Calculated properties

Compound	Space group	Case	Theory	Remark	Result
amorphous Al2O3 surface with an OH density of 7.2 nm⁻²	-	reaction [C6H5S]* + MoCl5 → Cl* + [C6H5S]MoCl4 at a full inhibitor layer of benzenethiol (bound by PhSH + OH* → C6H5S* + H2O; 2.7 per nm²), less one molecule per cell,, 1.11 nm² surface unit cell	optB88-vdW//r2SCAN+rVV10	not checked against measurements; one patch of a glass that a learned potential made; the slab has a lower form	adsorbed-product state energy with respect to the isolated reactants -1.66 eV; net reaction energy with reactants and products at infinite separation -0.59 eV
gaseous SiHClBr	-	name: bromochlorosilyl radical	PBE0-D3(BJ)//ωB97X-D3(BJ)	not checked against measurements	vertical IE 8.84 eV; vertical electron affinity 1.47 eV; adiabatic EA 2.33 eV; VDE of the anion 3.02 eV
SiF(a) → F(a) + Si(a) dissociation step on the Mo(321) facet	-	-	RPBE//rev-vdW-DF2	-	transition-state energy relative to the adsorbed reactant 0.63 eV
reaction Ru(cyclo[CCHCHCHCH])(Cp)* → Ru(Cp)* + cyclo[CCHCHCHCH]* on Ru(10-15)	-	-	RPBE//rev-vdW-DF2	-	transition-state energy relative to the adsorbed reactant 0.49 eV
CHCHCCHCHC* → CCHCHCCHC* + H* on Ni(111)	-	-	harmonic transition-state theory on rev-vdW-DF2	this method missed its lab check on barriers	lg(k_fwd/s⁻¹) at 200 °C 7.8; lg(k_fwd/s⁻¹) at 300 °C 8.9; lg(k_fwd/s⁻¹) at 400 °C 9.6; log10 of the reverse reaction rate per site in s⁻¹ at unit coverages and 300 °C 8.0
a-In–Ga–Zn–O with cation ratio In:Ga:Zn = 2:1:2	-	O atom (bonded to 3 In; 2.86 Å from the defect) at interstitial H (charge +1; as a hydroxyl; nearest metals In at 2.6 Å, Zn at 2.7 Å, In at 2.7 Å, In at 2.7 Å and In at 2.8 Å)	LAK on r2SCAN geometries	such values missed their lab check; a learned potential made the glass	C_Q (e²qQ/h) of ¹⁷O 3.65 MHz
TaBr5(g) + 9/2 SiH3CH3(g) → TaSi2(s) + 5/2 SiBr2(g) + 27/4 H2(g) + 9/2 CH3(g)	-	-	optB88-vdW//rev-vdW-DF2	this method missed its lab check, putting depositions too far uphill	reaction energy (electronic) 11.99 eV; Gibbs free energy change at 200 °C for gaseous reactants and products each at 1 bar 6.01 eV; Gibbs free energy change at 300 °C for gaseous reactants and products each at 1 bar 4.93 eV; Gibbs free energy change at 400 °C for gaseous reactants and products each at 1 bar 3.85 eV
amorphous InGaZnO4 (cooled at 3 K/ps)	-	O atom (bonded to 2 In, 1 Ga and 1 Zn; 3.35 Å from the defect) at an O vacancy (charge 0; the missing O was bonded to 1 In, 1 Ga and 1 Zn; nearest metals Ga at 1.5 Å, Zn at 1.8 Å, In at 1.8 Å, In at 3.4 Å and Zn at 3.4 Å)	LAK on r2SCAN geometries	such values missed their lab check; a learned potential made the glass	C_Q (e²qQ/h) of ¹⁷O 2.93 MHz
a-In–Ga–Zn–O with cation ratio In:Ga:Zn = 2:3:1	-	Ga atom (bonded to 4 O; 3.38 Å from the defect) at an O vacancy holding two H (charge 0; as two H on metals; the missing O was bonded to 1 In and 2 Ga; nearest metals Ga at 1.8 Å, In at 2.1 Å, Ga at 2.5 Å, Zn at 3.3 Å and Ga at 3.4 Å)	HSE06 on r2SCAN geometries	such values missed their lab check; a learned potential made the glass; the sign means little, as η is near 1	C_Q (e²qQ/h) of ⁷¹Ga 11.2 MHz
Al(N(CH3)2)2Cl* → Al(N(CH3)2)Cl* + N(CH3)2* on the Al/Ni-terminated NiAl(110) surface	-	-	rev-vdW-DF2	close to its periodic image, so may depend on the cell's size	Al–N distance in the transition state, breaking bond 3.20 Å; imaginary frequency of the transition state (magnitude, rigid slab) 47 cm-1; net adsorbate charge at the transition state from Bader analysis -0.52 e; zero-point energy correction to the forward activation energy -0.06 eV
one layer of pseudomorphic Al on Cu(111)	-	-	RPBE	the added element's arrangement is assumed	electron work function 3.93 eV
COOH* → CO* + OH* on Ir(211)	-	-	optB88-vdW//rev-vdW-DF2	not checked against measurements	reaction energy relative to isolated adsorbed species, without coadsorbate interactions -1.03 eV
the aqueous cleavage of the Si-C bond of SiF-CH2 at a corner of the cage Si4(CH2)6, whose other corners bear H (a cluster model of SiC) by HF	-	3 further explicit waters, etchant at 1 mol/L, associative path	B3LYP-D4/C-PCM	this method missed its lab check	ΔG at 25 °C from the lower to the upper of the two points defining the ωB97M-V barrier 191.8 kJ mol⁻¹
ZrSiO4	I41/amd, No. 141	oxygen monovacancy, charge -1, spin 1/2, about Cs symmetry, nucleus: Zr with 7 O at 2.21 to 2.37 Å, with the most spin	PBEsol on HSE06 geometries	hardly checked against measurements for such a metal; the orbital term is left out, and may be large; the isotropic part lacks core polarization	Zr-91 spin-dipolar hyperfine constant A_dip (A∥ = A_iso + 2A_dip) 17.3 MHz
one Na atom on free-standing monolayer 1H-TaS2 with one S vacancy in the upper face	-	at the transition state for passing through	rev-vdW-DF2	-	out-of-plane position relative to the sheet centre plane -0.63 Å; Q_B(Na) 0.78 e; site-projected moment of Na (Hirshfeld scheme) 0.00 μ_B; net spin moment 0 μ_B; minimum Na–S distance 2.37 Å; minimum Na–Ta distance 3.02 Å
Ge-H bond cleavage in GeH(SiH3)F-H (SiGe cluster model) by aqueous OH⁻	-	explicit solvation by 3 further H2O, 1 mol dm⁻³ etchant, by an associative mechanism	PBE0-D3(BJ)/SMD//B3LYP-D4	this method missed its lab check	Gibbs free energy of association of the separated reactants into the reactant complex at 25 °C 32.1 kJ mol⁻¹; relative free energy ΔG of the adduct IM1 at 25 °C (separated reactants taken as zero) -2.6 kJ mol⁻¹; second-intermediate free energy referenced to the free reactants (bond broken, entering group bonded to the centre, 25 °C) 86.0 kJ mol⁻¹; Gibbs free energy of the product complex relative to the separated reactants at 25 °C -10.7 kJ mol⁻¹
an isolated pair of neutral Ca and Au atoms	-	lowest electronic state found, the interaction energy over the bare nuclei's repulsion	scalar-relativistic r2SCAN	not checked against measurements	screening function at an interatomic distance of 0.7 Å 0.0214; screening function at an interatomic distance of 0.8 Å 0.0144; screening function at an interatomic distance of 0.9 Å 0.00985; screening function at an interatomic distance of 1 Å 0.00685; screening function at an interatomic distance of 1.1 Å 0.00481; screening function at an interatomic distance of 1.2 Å 0.00337
the gas-phase reaction BiCl3 + H2O → BiCl2(OH) + HCl	-	-	transition-state theory on r2SCAN-D4//PBE0-D3(BJ)	not checked against measurements; the saddle lies below the separated products; the barrier from the reactants' complex may be much higher	log10 of the rate per molecule in s⁻¹ at a co-reactant partial pressure of 100 Pa and 200 °C 0.1; log10 of the rate per molecule in s⁻¹ at a co-reactant partial pressure of 100 Pa and 300 °C 0.6; log10 of the rate per molecule in s⁻¹ at a co-reactant partial pressure of 100 Pa and 400 °C 1.0
gas-phase dissociative ionization e⁻ + AlMe(acac) → AlMe + acac⁺ (rearranged) + 2 e⁻	-	acac: acetylacetonato	PBE0-D3(BJ)//ωB97X-D3(BJ)	not checked against measurements	thermodynamic threshold energy at 0 K 12.47 eV
interstitial Au in a-Si:H with 10 at.% H	-	net charge +1, Fermi energy at midgap, cell average over ground-state sites	PBEsol on r2SCAN geometries	not checked against measurements; a learned potential made the glass; the glass settled further in some cells	formation energy in the Au-rich limit (bulk Au reference) -0.21 eV; E_sol vs. isolated Au atom -3.94 eV
Nb on Ta's site in amorphous Ta4N5	-	mean over sites	RPBE on r2SCAN geometries	not checked against measurements; a learned potential made the glass	E_sub (vs. bulk Nb and bulk Ta) -0.03 eV
the first transition state in the aqueous cleavage of the Si-O bond of Si(OH)-O at a corner of the prism Si6O9, on the edge between its two triangles, whose other corners bear H (a cluster model of SiO2) by HF2⁻	-	3 further explicit waters, etchant at 1 mol/L, associative path; at this point: Si-F forms	ωB97M-V/SMD//B3LYP-D4	-	WBI(Si–O_leaving) 0.67; IAO-derived charge of the silicon center 1.91 e; IAO charge on the leaving O -1.00 e; Wiberg bond index of the forming Si–F bond 0.22
wurtzite-structure GaN with 33.3% of its cation sites occupied by La	-	(0001) epitaxial film, +2% biaxial strain, alloy modeled by one Ga32La16N48 SQS	r2SCAN+rVV10	-	average Bader charge of Ga 1.58 e; average Bader charge of La 1.83 e; average Bader charge of N -1.67 e
reactant complex of the gas-phase ligand exchange WH2Cp2 + Al(CH3)2Cl → WHCp2Cl + AlH(CH3)2	-	spin multiplicity 1	ωB97X-D3(BJ)	-	relative entropy at 298 K and 1 bar (vs. separated reactants) -187.6 J/(mol K); d(W–Al) of the additional bond between the reactants 2.93 Å; MBO of the extra W–Al bond between the two reactants 0.38; d(H–Al) of the additional bond between the reactants 2.19 Å; MBO of the extra H–Al bond between the two reactants 0.12; Σq_Hirshfeld (atoms of reactant 1) 0.43 e